diamond-cubic Ge [Fd-3m] was studied in DFT (PBEsol), where its bulk elastic modulus equals 68 GPa. Experimentally, Ge (Fd-3m) has a bulk modulus of 76 GPa (isotropic aggregate from single-crystal data). The (001) surface of ZrTiO4 [P2/c] (7.6 Å film) was studied in r2SCAN meta-GGA, where its electron affinity χ equals 3.52 eV. a (11-20)-oriented rhombohedral Fe2TeSe surface [R-3m] (film thickness 5.5 Å) was studied in RPBE (remark: doubtful), where its average DOS within approximately ±0.2 eV of the Fermi level equals 1.442 states/eV per atom. Neutral V(N) (next to 6 Ti) in trigonal ZrTi2N3 [P-3m1] (24-atom host supercell) was studied in DFT (PBEsol), where its average DOS within approximately ±0.4 eV of the Fermi level equals 0.430 states/eV per atom.